Calculated properties

Q: What does B3LYP give for alpha-BiB3O6 (space group C2, no. 5) (remark: it relaxed far from the starting structure; of the electrons alone, at long wavelengths)?
A: The refractive index is 1.74 and the birefringence is 0.156.
Experimentally, it has a refractive index of 1.7806 (at 589 nm, least principal value).